ferroelectric t-PbZr₀.₅Ti₀.₅O₃(001) (P4mm) between (001)-oriented aluminum plates with no voltage across them, 16 cation planes thick, ending in (Zr,Ti)O2 below and PbO above, ordered alloy, fcc Al strained to fit the film, abrupt single-domain model, at the bottom electrode
functional: LDA on r2SCAN+rVV10 geometries
remark: the same calculation in r2SCAN+rVV10 missed its lab check; an electrode reconstructed; carriers spilled into the film in r2SCAN+rVV10, so barriers and fields reflect a pinned band edge, not the interface; includes any change in the interface's bonding
n-type Schottky barrier for P away from the electrode relative to P toward it: -0.60 eV

(001)-oriented polar orthorhombic Hf₀.₅Zr₀.₅O₂ film (space group Pca2_1) between two short-circuited HfN(110) electrodes, 8 cation layers, ordered alloy, rock-salt HfN strained to match the film, abrupt interfaces, single domain, polarization referenced to cubic fluorite
functional: r2SCAN+rVV10
remark: this method missed its lab check; the electrode is strained by up to 5.1%; electrons in the film probably pin an interface's barrier; includes any change in the interface's bonding
n-type Schottky barrier for P away from the electrode relative to P toward it: 0.57 eV

polar o-phase (Pca21) HfO₂ (111) layer between two grounded Pd (111) contacts, thickness 6 cation planes, fcc-Pd strained in plane to the ferroelectric, atomically sharp interfaces, monodomain, polarization with respect to the cubic fluorite phase
functional: TASK on r2SCAN+rVV10 geometries
remark: the same calculation in r2SCAN+rVV10 missed its lab check; includes any change in the interface's bonding
n-type Schottky barrier for P away from the electrode relative to P toward it: 0.18 eV

Mo/o-ZrO₂/Mo stack in short circuit ((001)-oriented Pca2_1 film, (110)-oriented metal), 8 cation planes thick, bcc Mo strained to fit the film, abrupt single-domain model, polarization counted from cubic fluorite, with 1/2 O removed and 1/2 N added for each outermost cation at its top interface, at the bottom electrode
functional: PBEsol on r2SCAN+rVV10 geometries
remark: the same calculation in r2SCAN+rVV10 missed its lab check; includes any change in the interface's bonding
n-type Schottky barrier for P away from the electrode relative to P toward it: -0.03 eV

short-circuited CoSi₂/o-Hf₀.₅Zr₀.₅O₂/CoSi₂ heterostructure (polar Pca2_1 phase, Si-terminated electrodes, all layers (001)-oriented), 10 cation layers thick, ordered alloy, fluorite-type CoSi₂ strained to match the film, abrupt interfaces, single domain, polarization referenced to cubic fluorite
functional: RPBE on r2SCAN+rVV10 geometries
remark: the same calculation in r2SCAN+rVV10 missed its lab check; the electrode is strained by up to 5.1%; includes any change in the interface's bonding
n-type Schottky barrier for P away from the electrode relative to P toward it: -0.02 eV

Ag/o-ZrO₂/Ag stack in short circuit ((001)-oriented Pca2_1 film, (111)-oriented metal), thickness 8 cation planes, fcc-Ag strained in plane to the ferroelectric, atomically sharp interfaces, monodomain, polarization with respect to the cubic fluorite phase
functional: LDA on r2SCAN+rVV10 geometries
remark: the same calculation in r2SCAN+rVV10 missed its lab check; the electrode is strained by up to 5.3%; includes any change in the interface's bonding
n-type Schottky barrier for P away from the electrode relative to P toward it: 0.07 eV

polar o-phase (Pca21) Hf₀.₅Zr₀.₅O₂ (111) layer between two grounded Rh (111) contacts, 6 cation planes thick, ordered alloy, fcc Rh strained to fit the film, abrupt single-domain model, polarization counted from cubic fluorite, with 1/2 O removed for each outermost cation at its top interface, at the top electrode
functional: r2SCAN+rVV10
remark: this method missed its lab check; includes any change in the interface's bonding
n-type Schottky barrier for P away from the electrode relative to P toward it: -0.08 eV
effective screening length λ_eff: -0.011 angstrom

W/o-HfO₂/W stack in short circuit ((001)-oriented Pca2_1 film, (110)-oriented metal), 8 cation planes thick, bcc W strained to fit the film, abrupt single-domain model, polarization counted from cubic fluorite, with 1/2 H added for each outermost cation at its top interface, at the top electrode
functional: PBEsol on r2SCAN+rVV10 geometries
remark: the same calculation in r2SCAN+rVV10 missed its lab check; includes any change in the interface's bonding
n-type Schottky barrier for P away from the electrode relative to P toward it: -0.18 eV

SrVO₃(001)/Pca2_1-HfO₂(001)/SrVO₃(001) heterostructure in short circuit with VO₂ electrode termination at both interfaces, 8 cation monolayers, strained cubic perovskite SrVO₃ fitted to the film, sharp single-domain model, polarization zero in cubic fluorite
functional: LDA on r2SCAN+rVV10 geometries
remark: the same calculation in r2SCAN+rVV10 missed its lab check; the electrode is strained by up to 7.2%; an electrode reconstructed; sensitive to spin; includes any change in the interface's bonding
n-type Schottky barrier for P away from the electrode relative to P toward it: -0.81 eV

ferroelectric Pca2_1 Hf₀.₅Zr₀.₅O₂(001) film sandwiched between Ti-terminated TiN(111) electrodes under short-circuit conditions, 8 cation planes thick, ordered alloy, rock-salt TiN strained to fit the film, abrupt single-domain model, polarization counted from cubic fluorite, with W in place of all the outermost cations and 1 O added for each outermost cation at its top interface, at the top electrode
functional: PBEsol with a finer k-mesh on r2SCAN+rVV10 geometries
remark: the same calculation in r2SCAN+rVV10 missed its lab check; sensitive to spin; includes any change in the interface's bonding
n-type Schottky barrier for P away from the electrode relative to P toward it: -0.09 eV

short-circuited VN(111)/Zn₀.₆₇Mg₀.₃₃O(0001)/VN(111) capacitor with a wurtzite film and V-terminated electrodes, rock-salt VN contacts strained to fit a film 8 cation layers thick, ordered alloy with the less common cation in zigzag chains, single polarization domain
functional: RPBE on r2SCAN+rVV10 geometries
remark: the same calculation in r2SCAN+rVV10 missed its lab check; an electrode reconstructed; an interface reacted; carriers spilled into the film in r2SCAN+rVV10, so barriers and fields reflect a pinned band edge, not the interface; includes any change in the interface's bonding
n-type Schottky barrier for P away from the electrode relative to P toward it: -1.50 eV

a shorted capacitor of wurtzite Al0.67Sc0.33N (0001) on Pt(111) and under W-ended WN(0001), 8 cation planes thick, ordered alloy with zigzag chains of the rarer cation, fcc Pt and NiAs-type WN strained to fit the film, abrupt single-domain model, at the top electrode
functional: LDA on r2SCAN+rVV10 geometries
remark: the same calculation in r2SCAN+rVV10 missed its lab check; includes any change in the interface's bonding
n-type Schottky barrier for P away from the electrode relative to P toward it: -0.63 eV